DFT results

According to a dielectric-dependent hybrid with spin–orbit coupling, the Pb₀.₅Ca₀.₅TiO₃–NaTaO₃ heterointerface, strained to LaAlO₃ (001) (remark: this method failed a lab check: barrier for electrons) has a conduction band offset E_c(NaTaO3) − E_c(Pb0.5Ca0.5TiO3) of 0.370 eV.
At the HSE06 with spin–orbit coupling level, Zn0.3125Cd0.6875Se/Cd0.4375Mg0.5625S0.4375Se0.5625 on InP(001) shows a conduction band offset E_c(Cd₀.₄₃₇₅Mg₀.₅₆₂₅S₀.₄₃₇₅Se₀.₅₆₂₅) − E_c(Zn₀.₃₁₂₅Cd₀.₆₈₇₅Se) of 0.484 eV, a valence band offset E_v(Zn₀.₃₁₂₅Cd₀.₆₈₇₅Se) − E_v(Cd₀.₄₃₇₅Mg₀.₅₆₂₅S₀.₄₃₇₅Se₀.₅₆₂₅) of 0.694 eV, a calculated band gap of Zn₀.₃₁₂₅Cd₀.₆₈₇₅Se of 1.56 eV and a calculated band gap of Cd₀.₄₃₇₅Mg₀.₅₆₂₅S₀.₄₃₇₅Se₀.₅₆₂₅ of 2.73 eV.
At the HSE06 with spin–orbit coupling level, the AlP₀.₃₁₂₅As₀.₆₈₇₅–GaP heterointerface, strained to Al₀.₁₂₅Ga₀.₈₇₅P (001) shows a conduction band offset E_c(GaP) − E_c(AlP0.3125As0.6875) of 0.534 eV, a valence band offset E_v(AlP0.3125As0.6875) − E_v(GaP) of -0.0741 eV, a calculated band gap of AlP0.3125As0.6875 of 1.75 eV and a calculated band gap of GaP of 2.21 eV.
According to HSE06 with spin–orbit coupling, the Ga₀.₆₈₇₅In₀.₃₁₂₅As–Al₀.₆₂₅Ga₀.₃₇₅As₀.₇₅P₀.₂₅ heterointerface, strained to GaAs (001) has a conduction band offset E_c(Al0.625Ga0.375As0.75P0.25) − E_c(Ga0.6875In0.3125As) of 0.477 eV, a valence band offset E_v(Ga0.6875In0.3125As) − E_v(Al0.625Ga0.375As0.75P0.25) of 0.558 eV, a calculated band gap of Ga0.6875In0.3125As of 0.878 eV and a calculated band gap of Al₀.₆₂₅Ga₀.₃₇₅As₀.₇₅P₀.₂₅ of 1.91 eV.
According to HSE06 with spin–orbit coupling, the InP–Ga₀.₃₇₅In₀.₆₂₅As heterointerface, strained to InP (001) has a conduction band offset E_c(Ga0.375In0.625As) − E_c(InP) of -0.377 eV, a valence band offset E_v(InP) − E_v(Ga0.375In0.625As) of -0.472 eV, a calculated band gap of InP of 1.38 eV and a calculated band gap of Ga0.375In0.625As of 0.536 eV.
At the HSE06 with spin–orbit coupling level, the GaSb–In₀.₃₁₂₅Ga₀.₆₈₇₅As₀.₂₅Sb₀.₇₅ heterointerface, strained to GaSb (001) shows a conduction band offset E_c(In₀.₃₁₂₅Ga₀.₆₈₇₅As₀.₂₅Sb₀.₇₅) − E_c(GaSb) of -0.351 eV, a valence band offset E_v(GaSb) − E_v(In₀.₃₁₂₅Ga₀.₆₈₇₅As₀.₂₅Sb₀.₇₅) of 0.0746 eV, a calculated band gap of GaSb of 0.589 eV and a calculated band gap of In₀.₃₁₂₅Ga₀.₆₈₇₅As₀.₂₅Sb₀.₇₅ of 0.313 eV.
According to HSE06 with spin–orbit coupling, the MgTe0.3125Se0.6875–CdS heterointerface, strained to MgTe0.3125Se0.6875 (001) has a conduction band offset E_c(CdS) − E_c(MgTe0.3125Se0.6875) of -1.23 eV, a valence band offset E_v(MgTe0.3125Se0.6875) − E_v(CdS) of 0.278 eV, a calculated band gap of MgTe0.3125Se0.6875 of 2.86 eV and a calculated band gap of CdS of 1.91 eV.
According to HSE06 with spin–orbit coupling, GaSb/In0.6875Al0.1875Ga0.125As on GaSb(001) has a conduction band offset E_c(In₀.₆₈₇₅Al₀.₁₈₇₅Ga₀.₁₂₅As) − E_c(GaSb) of -0.659 eV, a valence band offset E_v(GaSb) − E_v(In₀.₆₈₇₅Al₀.₁₈₇₅Ga₀.₁₂₅As) of 0.562 eV, a calculated band gap of GaSb of 0.589 eV and a calculated band gap of In₀.₆₈₇₅Al₀.₁₈₇₅Ga₀.₁₂₅As of 0.492 eV.